Calculated properties

PBEsol ΔSCF on r2SCAN+rVV10 geometries predicts that a surface Si atom (bonded to 3 N and H; 0.3 Å above the adsorbate-free surface's top heavy atom) beside intact adsorbed ZnEt2 on clean β-Si3N4(10-10) surface (coverage 0.76 per nm²) (remark: its lab check passed, but had no case like this; at best metastable, as a reacted form is lower) has a Si 2p3/2 core ionization energy (relative to the vacuum level of the surface with no adsorbate, calibrated using one experimental peak) of 107.15 eV and a Si 2p3/2 binding energy shift relative to the substrate peak of -0.12 eV. PBEsol ΔSCF on r2SCAN+rVV10 geometries gives a Si atom (in SiH2; bonded to 2 H, and to 2 O of the surface) of the adsorbed product of the step O-H* + O-SiH2Cl* → (O)2SiH2* + HCl (earlier: SiH2Cl2 binds at O-H and loses Cl as HCl) on Si(100)-(2×1):H,OH with one of each on every dimer and all OH along the same edge of the row (coverage 0.85 per nm²) (remark: its lab check passed, but had no case like this; the surface is metastable, as it has a lower form; the product may have lower forms) a Si 2p3/2 core ionization energy (relative to the vacuum level of the surface with no adsorbate, calibrated using one experimental peak) of 106.25 eV and a Si 2p3/2 binding energy shift relative to the substrate peak of 2.54 eV. HSE06 ΔSCF on r2SCAN+rVV10 geometries predicts that a Si atom (in Cl4Si2; bonded to 3 Cl and Si) of reacted Si2Cl6 (split into Cl4Si2 (on O) and 2 × Cl (on Hf)) on hydroxylated monoclinic (-111) HfO2 with surface densities of 2.3 × 10¹⁴ cm⁻² terminal OH, 2.3 × 10¹⁴ cm⁻² bridging OH and 2.3 × 10¹⁴ cm⁻² H2O (coverage 0.76 per nm²) (remark: its lab check passed, but had no case like this; other products may be lower) has a Si 2p3/2 core ionization energy (relative to the vacuum level of the surface with no adsorbate, calibrated using one experimental peak) of 107.54 eV. r2SCAN ΔSCF on r2SCAN+rVV10 geometries predicts that a Si atom (in SiH; bonded to H, and to 3 Rh of the surface) of the adsorbed product of the step SiH2Cl* → SiH2* + Cl* (earlier: SiH2Cl2 dissociates at its bond to Cl) on pristine Rh(111) (coverage 1.01 per nm²) (remark: its lab check passed, but had no case like this; the product may have lower forms) has a Si 2p3/2 core-level binding energy relative to E_F (calibrated against one experimental peak) of 99.03 eV.